Calculated properties

At the RPBE//rev-vdW-DF2 level, the reaction Al(CH3CH(CH2)CH3)3Cl* + Co(tmeda)Cl* → Co(CH3CH(CH2)CH3)(tmeda)Cl* + Al(CH3CH(CH2)CH3)2Cl* on Al/Co-terminated CoAl(110) (tmeda: tetramethylethylenediamine) (remark: this method puts whole depositions too far uphill; a bond is so stretched that an adsorbate may be little more than its pieces) shows a reaction energy (each species adsorbed separately) of -0.36 eV.

According to PBE0-D3(BJ) on r2SCAN+rVV10 geometries, the reaction Al-N + NH3 → Al-NH2 + H-N of one molecule with one Al-N bond in amorphous Al3O3N (lowest found in a search over such bonds) (remark: the same calculation in r2SCAN+rVV10 missed its lab check on reaction energies; a learned potential made the glass; the search is unsure in glasses with a metal; the attacked bond doesn't fully break) has a reaction energy (from the free gas and the empty glass, negative if favourable) of -1.08 eV.